{"formula": "SnZr₂Hf₂S₁₀", "sg": "#164", "case": "neutral zirconium on the hafnium site, 45-atom cell", "xc": "PBE+D3(BJ)", "theoretical HOMO-LUMO energy gap ΔE_HL [eV]": 0.763}